Simulation summary

1. cubic NbN(100)/orthorhombic LaOS(111) interface: r2SCAN+rVV10 (remark: this method failed a lab check: work of separation) work of separation (WoS) 1.03 J/m^2
2. YF₃(010) covered by Mo(110): r2SCAN+rVV10 (remark: this method failed a lab check: a work of adhesion's change between two substrates) interfacial cleavage energy 0.650 J/m^2, effective work of adhesion min(W_sep, 2γ_metal) 0.650 J/m^2, contact angle (CA) 144 deg